DFT results

Compound, Symmetry, Method, Remark, Result
Tl2O (thallium oxide), P-3m1, r2SCAN+rVV10, without LO-TO splitting, maximum zone-center phonon frequency (no LO-TO splitting) 315 cm⁻¹
RbScSn2O6, C2/m, r²SCAN, -, density 5.08 g/cm3; energy relative to competing phases 1 meV/atom; cohesive energy 5.19 eV/atom